Computed values

barium oxide (BaO) (space group P6_3/mmc) | derived from the RPA on a second structure type (on r2SCAN's orbitals) | absolute RPA energy difference from the rock-salt structure: 59 meV/atom